DFT results

According to r2SCAN+rVV10, K2Sc2SnS6 (C2/m) has an rms vibrational amplitude of potassium along a single axis at T = 0 K of 0.063 angstrom, an rms vibrational amplitude of scandium along a single axis at T = 0 K of 0.049 angstrom, an rms vibrational amplitude of tin along a single axis at T = 0 K of 0.038 angstrom and an rms vibrational amplitude of sulfur along a single axis at T = 0 K of 0.052 angstrom.